Simulation summary

## α-cristobalite SiO2 (101) with silanol number α_OH = 4.9 nm⁻² (single silanols), N atom (in a molecule with no bond to the surface; bonded to 2 C and Hf; accepting an H bond from O; one of 3 alike) of intact adsorbed HfCp(NMe2)3, adsorbate coverage of 0.61 per nm²
PBEsol ΔSCF on r2SCAN+rVV10 geometries results
remark: not checked against measurements
core-level N 1s binding-energy shift (relative to N bonded to 2 C and Hf in gaseous HfCp(NMe2)3, a mean over 3 such atoms): 0.71 eV